| Compound | Space group | Case | Theory | Result |
|---|---|---|---|---|
| BaMg4B5 | P4/mmm | - | DFT (r2SCAN) | density 2.96 g/cm³; energy above competing phases 42 meV/atom; cohesive energy 4.25 eV/atom; states at Fermi level 0.20 per eV per atom |
| NaLaGe2O6 | Pmn2_1 | - | DFT (r2SCAN) | volume 10.6 Å³/atom |
| α-lithium boron nitride | - | - | r²SCAN, averaged at 300 K | mean hole mass 1.49 mₑ |
| AgScS2 | P-3m1 | - | DFT (r2SCAN) | electronic permittivity 9.12 |
| LiCdSb | F-43m | - | DFT (r2SCAN) | density 5.36 g/cm³; energy above competing phases -52 meV/atom; cohesive energy 2.21 eV/atom |
| MnPt2Zn | I4/mmm | - | DFT (PBE) | net magnetic moment 0.00 μB/atom |
| Be2PdS3 | P-4m2 | temperature: 300 | Boltzmann equation in r²SCAN | mean lattice thermal conductivity at 300 K by the Boltzmann equation in r2SCAN 38.66 W/(m K) |
| Ba3Pb5S8 | Pmm2 | - | r²SCAN+rVV10 | hole mass in the heaviest direction 0.64 mₑ; holes' distance to the next band at their edge 0.13 eV; electrons' least distance to the next band, among the states near their edge 0.00 eV; holes' least distance to the next band, among the states near their edge 0.00 eV; distance from the electrons' edge to the other spin's 0.00 eV; distance from the holes' edge to the other spin's 0.00 eV |